Calculated properties

lanthanum oxyiodide (LaOI) (P4/nmm, tetragonal), 2D sheet, 1L; optB86b-vdW; electron effective mass: 0.68 m_e
α-tin monoselenide; rev-vdW-DF2 (remark: doubtful: differences from other cells or methods may come from unequal k-meshes, smearings or other settings); electron effective mass: 0.15 m_e
Mo2S3Se (P2/m, monoclinic); r2SCAN (remark: doubtful); electron effective mass: 0.70 m_e
Sc2In2AlN5 (C2/m); PBE; electron effective mass: 0.52 m_e
zirconium nitride chloride (ZrNCl) (R-3m, rhombohedral), 2D sheet, thickness of 2 layers; LDA; electron effective mass: 0.58 m_e
Zn3CdS3Se (Amm2, orthorhombic); r2SCAN; electron effective mass: 0.17 m_e
indium monoselenide (InSe) (R3m, rhombohedral), 2D sheet, 1L; PBEsol+D3; electron effective mass: 0.17 m_e
CdAlInO4 (Imma, orthorhombic); PBE; electron effective mass: 0.21 m_e
zinc-blende magnesium selenide; WC; electron effective mass: 0.18 m_e
K6Au2Si5Ge3 (Pm, monoclinic); optB88-vdW; electron effective mass: 0.71 m_e
HgZnSeTe (P3m1, trigonal); rSCAN (remark: doubtful: the gap is so narrow that the bands may be inverted); electron effective mass: 0.04 m_e
Sn2SiGeS4Se4 (C2, monoclinic); PBEsol+D3(BJ); electron effective mass: 0.28 m_e